GaZrMoO$_{6}$ (P4$_{2}$nm) / r²SCAN+U / average Bader volume of Ga: 7.1 Å³ / average Bader volume of Zr: 10.0 Å³ / average Bader volume of Mo: 9.4 Å³ / average Bader volume of O: 12.6 Å³
Sc$_{3}$Mg$_{2}$Ag$_{4}$ (P$\bar{3}$m1) / r2SCAN / imaginary part of the interband dielectric function at 3 eV: 8.5 / imaginary part of the interband dielectric function at 5 eV: 7.1
CaMg$_{4}$Cu$_{2}$ (Cmmm) / r2SCAN / electric field gradient (EFG) V$_{zz}$ at calcium nuclei: 1.20 ×10²¹ V/m² / quadrupole asymmetry parameter for calcium: 0.14 / modulus of the calcium nuclear quadrupole coupling e²Qq/h: 1.19 MHz / highest ν$_{NQR}$(Ca): 0.254 MHz / electric field gradient (EFG) V$_{zz}$ at copper nuclei: -1.90 ×10²¹ V/m² / quadrupole asymmetry parameter for copper: 0.03
C$_{9}$H$_{12}$O$_{5}$ (P2$_{1}$) / r²SCAN+rVV10 / electron effective mass m*: 3.00 mₑ
Sr$_{4}$PSe$_{2}$Br (P2/m) / r²SCAN+rVV10 / effective electron mass in the b direction: 0.30 mₑ / effective electron mass m*$_{e}$ (∥ [101]): 0.31 mₑ / effective electron mass m*$_{e}$ (∥ [10$\bar{1}$]): 1.4 mₑ
RbAcW$_{2}$O$_{8}$ (C2/m) / r2SCAN / average Bader charge of Rb: 0.89 e / average Bader charge of Ac: 2.43 e / average Bader charge of W: 3.07 e / average Bader charge of O: -1.18 e
Ca2MgAg (P4/mmm) / r2SCAN / spectral width of the indefinite-permittivity range: 0.00 eV / mean imaginary part of the interband dielectric function from 800 to 2500 nm: 10
Ca$_{3}$Cu$_{2}$Sn$_{2}$P$_{4}$ (P$\bar{3}$m1) / r²SCAN+rVV10 / Fermi-level density of states g(E$_{F}$) in the presence of SOC: 0.04 per eV per atom
ZnGa$_{2}$S$_{4}$ (R$\bar{3}$m) / r²SCAN + SOC / E$_{g}$ (r2SCAN+SOC): 1.57 eV
RbIn$_{2}$CrF$_{6}$ (Pnnm) / HSE06 / calculated direct band gap: 3.78 eV
Rh$_{4}$Al$_{21}$ (Cmce) / r2SCAN / enthalpy of formation: -0.45 eV/atom
LiAc$_{2}$SbS$_{6}$ (P2$_{1}$/c) / r2SCAN / Sb–S nearest-neighbor distance: 2.48 Å / Li–S nearest-neighbor distance: 2.52 Å / Ac–S nearest-neighbor distance: 3.00 Å
antiperovskite Ti$_{3}$TlC / r2SCAN / imaginary part of the interband dielectric function at 0.5 eV: 30 / imaginary part of the interband dielectric function at 0.75 eV: 29 / imaginary part of the interband dielectric function at 1 eV: 22 / imaginary part of the interband dielectric function at 1.25 eV: 19 / imaginary part of the interband dielectric function at 1.5 eV: 16 / imaginary part of the interband dielectric function at 2 eV: 19
CaAgZnSn$_{2}$ (I$\bar{4}$m2) / r2SCAN / mean imaginary part of the interband dielectric function from 800 to 2500 nm: 17
PdBiSb (P2$_{1}$/m) / r²SCAN+rVV10 / calculated band gap: 0.00 eV
AgCrO$_{4}$ (C2/m) / r²SCAN+rVV10 / electric field gradient (EFG) V$_{zz}$ at silver nuclei: -11.8 ×10²¹ V/m² / quadrupole asymmetry parameter for silver: 0.61 / electric field gradient (EFG) V$_{zz}$ at chromium nuclei: 1.04 ×10²¹ V/m² / quadrupole asymmetry parameter for chromium: 0.29 / modulus of the chromium nuclear quadrupole coupling e²Qq/h: 3.78 MHz / highest ν$_{NQR}$(Cr): 1.92 MHz